Simulation summary

Formula & Symmetry & System & Functional & Remark & Fraction of bulk conductivity at the same constant scattering time \\
\hline
Cu & Fm$\bar{3}$m, No. 225 & suspended (111)-oriented film, 0.62 nm in thickness,, 3 atomic layers, with 9 O atoms/nm² adsorbed in an ordered layer on the top face, 300 K, current along [1-21] & DFT-r2SCAN & not checked against measurements; magnetic here, unlike the bulk, perhaps spuriously; functionals differ widely on its moments & 0.386 \\